PBEsol gives the (110) surface of Rb2PtH6 (Fm-3m) (8.9 Å film) an electron affinity χ of 1.61 eV.
PET-OMat-S (machine-learned potential) gives Al2Ga3P2Sb3 (Cm) a heat of formation of -0.26 eV/atom.
HSE06 gives a neutral Zn monovacancy (6-fold site) in Zn2NiO4 (Imma) (28-atom supercell) an electronic DOS in a window of about ±0.4 eV centered on the Fermi energy of 0.172 states/eV per atom.
PBEsol predicts that PtSi2 (Pnnm) has an electronic DOS in a window of about ±0.4 eV centered on the Fermi energy of 0.318 states/eV per atom.